r²SCAN+rVV10//rev-vdW-DF2 predicts that AlB2-type niobium diboride in No. 191 (remark: not checked against measurements) has a harmonic enthalpy of formation at 298 K of -0.780 eV/atom.
r²SCAN-D4/SMD//B3LYP-D4 gives Si–N bond cleavage by HF together with H<sub>3</sub>O⁺ in the silicon nitride cluster model SiF<sub>3</sub>-NH<sub>2</sub> in aqueous solution (3 further explicit waters, etchant at 1 mol/L, its parts already together, an alternative to the lowest path found, associative path) (remark: this method missed its lab check; ωB97M-V's Si-N barriers are far below those from measured etch rates) a Gibbs energy barrier at 25 °C (largest rise from the reactants or any minimum reached first) of 73.9 kJ/mol.
r²SCAN+rVV10 gives Co(acac)2 adsorbed on α-cristobalite SiO2(101) with 4.9 single silanols per nm² (coverage 0.61 per nm², intact) (remark: this method missed its lab check) an adsorption energy (negative if bound) of -1.30 eV.
r²SCAN+rVV10 gives 3-atom silver cluster on the (111) surface of silicon, each top Si atom capped by one H (unreacted with the surface) (remark: this method missed its lab check; the flat form isn't level) an energy of the heaped or upright form less the flat-lying form of -0.39 eV.
r2SCAN predicts that Ru on Zr's site in ZrO2 in Pca21 (remark: the spin is unsure) has a local moment on the Ru atom (charge -1, in its PAW sphere) of 0.86 μB.
rev-vdW-DF2 gives the reaction CH* → C* + H* on Mo(321) a C-H distance in the transition state (breaking bond) of 1.55 Å, a magnitude of the transition state's imaginary frequency (rigid slab) of 1167 cm-1, a net Bader charge on the adsorbate in the transition state of -1.24 e and a zero-point correction to the forward barrier of -0.12 eV.
r²SCAN+rVV10 predicts that a 6-atom Ta cluster on TiN(111), with a full layer of O in the places of the next N (unreacted with the surface) (remark: this method missed its lab check; a larger cell may hold a lower, longer shape; rests on an intact structure that is metastable against reacting with the surface; an idealized termination) has an energy of the heaped or upright form less the flat-lying form of -1.73 eV.
PBE0-D3(BJ) gives the gas-phase reaction Zr(NMe2)4(NHMe2) → Zr(NMe2)4 + HNMe2 a Zr-N distance to the leaving ligand in the reactant of 2.559 Å, a total Wiberg-Mayer bond order to the leaving ligand of 0.21, a relaxed force constant of the bond that breaks of 50 N/m, a Bader charge on the leaving ligand in the reactant of 0.03 e and an electronic dissociation energy to unrelaxed fragments of 93 kJ/mol.
r²SCAN on HSE06 geometries gives the Fe interstitial (Fe<sub>i</sub>) in α-aluminum(III) oxide (charge -1, spin 1/2, about C1 symmetry, nucleus: Al with 4 O at 1.78 to 2.20 Å and 1 Fe at 2.14 Å, 2.14 Å from the atom with the most spin) (remark: this charge is never the stable one) a quadrupole coupling eQVzz/h of ²⁷Al of -19.0 MHz and a net spin on the atom (in its Voronoi cell) of -0.065 electrons.
transition-state theory on rev-vdW-DF2//r²SCAN+rVV10 (no better than guessing on published processes) gives the initial uptake of Mo(CO)6 after the inhibitor thiophene (100 Pa; a full layer wherever it stays) on W(110) (bare) against a-Si<sub>3</sub>N<sub>4</sub> terminated by NH<sub>2</sub> at 4.3 per nm² and NH at 4.3 per nm² (precursor at 10 Pa) (remark: this method missed its lab check on sticking probabilities; first steps on ideal surfaces, not a film's selectivity; one patch of a glass that a learned potential made; the slab has a lower form; this approach missed its lab check on selectivity; uptake on W(110) is rough) a log10 of the uptake rate on W(110) over that on Si3N4 (150 °C) of 3.2, a log10 of the uptake rate on W(110) over that on Si3N4 (250 °C) of 2.2 and a log10 of the uptake rate on W(110) over that on Si3N4 (350 °C) of 1.6.
B2GP-PLYP-D3(BJ)//ωB97X-D3(BJ) gives the gas-phase ion-pair formation e⁻ + Ru(cod)(CO)3 → Ru(cod)(CO)2⁻ + CO⁺ + e⁻ (cod: 1,5-cyclooctadiene) (remark: not checked against measurements) a thermochemical threshold energy at 0 K of 14.39 eV.
CCSD(T)//ωB97X-D3(BJ) predicts that the gas-phase dissociative electron attachment e⁻ + Ir(CNMe) → Ir⁻ + CNMe (CNMe: methyl isocyanide) (remark: not checked against measurements; some of this molecule's thresholds have a large triples correction) has a thermochemical threshold energy at 0 K of 1.11 eV.
r²SCAN+rVV10 predicts that SiMe3Cl adsorbed on bare amorphous InGaZnO4 (coverage 0.86 per nm², intact) (remark: one small patch, and a learned potential made the glass; at best metastable, as a reacted form is lower in r2SCAN+rVV10) has a shortest bond from adsorbate Cl to surface Zn of 2.39 Å, a largest change in Si-Cl bond length on adsorption of 0.091 Å and a largest change in Si-C bond length on adsorption of -0.010 Å.
rev-vdW-DF2 gives HfBr4 adsorbed on bare Cu(111) (coverage 1.14 per nm², intact) (remark: the same calculation in r2SCAN+rVV10 missed its lab check) an adsorption energy (negative if bound) of -1.27 eV.
ωB97X-D3(BJ) gives gaseous Mo(C4H6)(CO)⁺ (doublet, cation of: (butadiene)(carbonyl)molybdenum) (remark: a ground state's spin is unsure) a shortest Mo-C distance (center to ligand) of 1.978 Å, a longest Mo-C distance (center to ligand) of 2.192 Å and a C-Mo-C4H6 angle of 95 degrees.
r2SCAN predicts that wurtzite Al0.75Sc0.25N with Lu on 12.5% of the cation sites (stress-free, one quasi-random Al30Sc12Lu6N48 cell, lowest unconstrained path found for polarization reversal in 48 formula units) (remark: not checked against measurements) has a switching barrier of 59.0 meV per formula unit.
B2GP-PLYP-D3(BJ)//ωB97X-D3(BJ) predicts that the formation of the CBr⁺/Cl⁻ ion pair in electron collisions with free CClBr molecules (remark: not checked against measurements) has a thermochemical threshold energy at 0 K of 8.50 eV.
optB88-vdW//rev-vdW-DF2 gives adsorbed SiCH2CHCH2 on Si-terminated CoSi2(111) (remark: the same calculation in rev-vdW-DF2 missed its lab check) a formation energy (against CH4(g), SiH4(g) and H2(g)) of 2.19 eV.
r²SCAN+rVV10 gives wurtzite-structure GaN containing 16.7 at.% calcium and 16.7 at.% silicon relative to total cations (stress-free, one quasi-random Ga32Ca8Si8N48 cell) a mean Born effective charge of N (perpendicular to c) of -2.68 e and a mean Born effective charge of N (along c) of -2.76 e.
r²SCAN+rVV10 gives a Pca2_1 HfO<sub>2</sub> (101) slab in vacuum (8 cation layers) (polar axis c, at +1.5% biaxial strain, bare) (remark: not checked against measurements; includes the effect of the field from its faces' net charge; it may have no barrier to the lower form; only metastable) an excess stress per face along the cell's 5.09 Å edge (positive if tensile) of -3.99 N/m, an excess stress per face perpendicular to the cell's 5.09 Å edge (positive if tensile) of 0.13 N/m and a magnitude of the shear excess stress per face along the cell's 5.09 Å edge of 0.27 N/m.
r²SCAN ΔSCF on HSE06 geometries gives a Ge atom (bonded to 2 O at 1.85 to 1.96 Å and 3 Ge at 2.49 to 2.66 Å; 0.3 Å into the Ge from the interface) in a stack of Al<sub>2</sub>O<sub>3</sub>/Ge(001) stack (remark: atoms' shifts narrowly missed their lab check; one small model of the interface) a core-level Ge 2p binding-energy shift (relative to the mean line inside the Ge) of 0.56 eV.
HSE06 + Boltzmann transport with a constant mean free path gives hexagonal Au3 Li1 Sn4 in No. 186 (r2SCAN structure) (remark: the same calculation in r2SCAN missed its lab check; so anisotropic that a polycrystal's value can lie far from the mean) an ordinary weak-field Hall coefficient at 295 K (negative if electron-like) (field along a) of 0.559 ×10⁻¹⁰ m³/C, an ordinary weak-field Hall coefficient at 295 K (negative if electron-like) (field along c) of 6.34 ×10⁻¹⁰ m³/C and an ordinary weak-field Hall coefficient at 295 K (negative if electron-like) (averaged over directions) of 2.49 ×10⁻¹⁰ m³/C.
harmonic transition-state theory on rev-vdW-DF2 gives the surface reaction Rh(C<sub>2</sub>H<sub>5</sub>)F<sub>5</sub>(ads) + H(ads) → RhF<sub>5</sub>(ads) + C<sub>2</sub>H<sub>6</sub>(ads) on Al/Rh-terminated RhAl(110) (remark: this method missed its lab check on barriers; the program warned about an electronic state; only an estimate, as no saddle converged; a reactant or product has no intact minimum) a log10 of the backward rate constant in s⁻¹ (300 °C, per site at unit coverages) of -14.5.
a collision-limit estimate on ωB97M-V//PBE0-D3(BJ) gives the gas-phase reaction [CuF]2 → 2 CuF (remark: not checked against measurements; unsure, as CCSD(T) disagrees) a log10 of an upper bound on the high-pressure rate constant in s⁻¹ (200 °C) of -2.4, a log10 of an upper bound on the high-pressure rate constant in s⁻¹ (300 °C) of 0.8 and a log10 of an upper bound on the high-pressure rate constant in s⁻¹ (400 °C) of 3.0.